DFT results

| Formula | Case | Functional | Remark | In-plane stress along the cell's 4.93 Å edge (of the equally strained bulk crystal, positive if tensile) [GPa] | In-plane stress perpendicular to the cell's 4.93 Å edge (of the equally strained bulk crystal, positive if tensile) [GPa] | In-plane shear stress magnitude along the cell's 4.93 Å edge (of the equally strained bulk crystal) [GPa] | Surface stress along the cell's 4.93 Å edge (positive if tensile) [N/m] | Surface stress perpendicular to the cell's 4.93 Å edge (positive if tensile) [N/m] | Magnitude of the shear surface stress along the cell's 4.93 Å edge [N/m] |
|---|---|---|---|---|---|---|---|---|---|
| vacuum-separated ZrO2 (100) slab containing 6 cation planes and constructed from the antipolar orthorhombic structure (space group Pbca) | indexing cell 10.1 × 5.3 × 5.1 Å, biaxial strain: -3%, adsorbates: none | r²SCAN+rVV10 | not checked against measurements | -11.61 | -13.29 | 0.02 | 3.35 | 5.00 | 0.01 |